In experiments on InS (Pnnm), the formation enthalpy is -138.1 kJ/mol (298.15 K). InS in Fm-3m was studied in DFT-PBEsol, where its energy of formation equals -0.5 eV per atom.

As measured, H2NNa (Fddd) has a formation enthalpy of -123.8 kJ/mol (298.15 K). H2NNa in I-4 was studied in DFT-PBEsol, where its energy of formation equals -0.4 eV per atom.

Experimentally, AlYO3 (perovskite, Pnma) has a formation enthalpy of -1813.4 kJ/mol (298 K). Within DFT (LDA), AlYO3 in P3m1 (remark: doubtful: it includes the strain energy of another functional's geometry) is found to have an energy of formation of -3.4 eV per atom.

Within DFT-r2SCAN, BaAl2ZrO6 in R32 (remark: doubtful: it includes the strain energy of another functional's geometry) is found to have an energy of formation of -3.2 eV per atom.

AsLi2O6Sb in R-3 (ordered R-3 structure with 100% unlike-atom pairs) was studied in SCAN, where its energy of formation equals -1.8 eV per atom.

cubic perovskite BaGeO3 was studied in DFT-PBE, where its energy of formation equals -2.1 eV per atom.

Within MACE-MPA-0 (machine-learned potential), Au4OS in P-43m is found to have an energy of formation of 0.0 eV per atom.

Within PET-OMat-S (machine-learned potential), AlC2GaTi6 in P4/mmm is found to have an energy of formation of -0.6 eV per atom.

Re2MoO9 in P4/mmm was studied in DFT-PBEsol (remark: doubtful: it includes the strain energy of another functional's geometry), where its energy of formation equals -1.8 eV per atom.

Within DFT (LDA), ordered Sc0.8Ga0.2N in C2/m is found to have an energy of formation of -1.9 eV per atom.

Within PET-OMAD-S (machine-learned potential), C8Si7Ta in P3m1 is found to have an energy of formation of -0.2 eV per atom.

Within DFT-PBEsol, Al2InN3 in Immm (remark: doubtful: it includes the strain energy of another functional's geometry) is found to have an energy of formation of -0.7 eV per atom.